formula  space group  system  theory  remark  result
rutile germanium oxide  P42/mnm, #136  Ag substitutional on Ge (Ag_Ge), net spin moment: 0 μB for charge +1, 1 μB for charge 0, metastable defect configuration for charge +1  r2SCAN meta-GGA  -  mass-weighted atomic displacement between the relaxed +1 and 0 charge states 0.99 amu^½ Å; maximum displacement of any atom between the q = +1 and q = 0 geometries 0.09 angstrom
amorphous In-Zn mixed oxide with a molar In-to-Zn ratio of 1:5  -  O atom (bonded to 2 In and 2 Zn; 3.15 Å from the defect) at interstitial H (charge -1; as H on metal; nearest metals Zn at 1.6 Å, In at 1.9 Å, Zn at 2.2 Å, Zn at 3.1 Å and In at 3.2 Å)  r2SCAN meta-GGA  such values missed their lab check; a learned potential made the glass; usually not the lowest form at this charge; includes a lasting rearrangement of the glass  ¹⁷O quadrupole coupling constant (C_Q) -3.29 MHz; EFG asymmetry parameter η 0.16
gas-phase silylation Ru(CH2CHCH2)2(cod) + SiH4 → Ru(CH2CHCH2)(SiH3)(cod) + CH3CHCH2  -  cod: 1,5-cyclooctadiene  ωB97M-V//ωB97X-D3(BJ)  -  Eckart κ(T) for the highest transition state at T = 100 °C 1.2; Eckart κ(T) for the highest transition state at T = 200 °C 1.1; Eckart κ(T) for the highest transition state at T = 300 °C 1.1; Eckart κ(T) for the highest transition state at T = 400 °C 1.1
α-cristobalite SiO2(101) with 4.9 single silanols per nm²  -  C atom (in a molecule with no bond to the surface; bonded to 2 H, C and As; one of 3 alike) of intact adsorbed AsEt3, coverage 0.61 per nm²  r2SCAN+rVV10  -  d(C–H) 1.09 angstrom; interatomic distance between bonded C atoms 1.52 angstrom; d(C–As) 1.97 angstrom; perpendicular height above the outermost heavy atom of the adsorbate-free substrate 2.8 angstrom